DFT results

Compound, Space group, Case, Theory, Remark, Result
tetragonal Mo2B, "I4/mcm, no. 140", at the r2SCAN equilibrium geometry, r2SCAN + spin-orbit coupling, the lattice has imaginary phonons at 295 K in one or more functionals, "(ρ₀λ)_a, constant mean free path 8.93 ×10⁻¹⁶ Ω m²; ρ₀λ product along c (constant mean free path approximation) 6.76 ×10⁻¹⁶ Ω m²; resistivity scaling figure of merit ρλ (constant-λ approximation, from orientation-averaged σ) 8.06 ×10⁻¹⁶ Ω m²"
cubic CsHgBr3, "Pm-3m, no. 221", at the r2SCAN equilibrium geometry, LAK, "without dispersion, so weakly bound layers or chains may lie too far apart; its Fermi surface is small, so slight doping could change this greatly", ρ₀λ product (constant mean free path approximation) 230 ×10⁻¹⁶ Ω m²
CsCl-type YMg, -, at the r2SCAN equilibrium geometry, r2SCAN + spin-orbit coupling, -, ρ₀λ product (constant mean free path approximation) 12.0 ×10⁻¹⁶ Ω m²
tetragonal YPt2Si2, "I4/mmm, no. 139", at the r2SCAN equilibrium geometry, DFT-HSE06, -, "(ρ₀λ)_a, constant mean free path 13.1 ×10⁻¹⁶ Ω m²; ρ₀λ product along c (constant mean free path approximation) 8.82 ×10⁻¹⁶ Ω m²; resistivity scaling figure of merit ρλ (constant-λ approximation, from orientation-averaged σ) 11.3 ×10⁻¹⁶ Ω m²"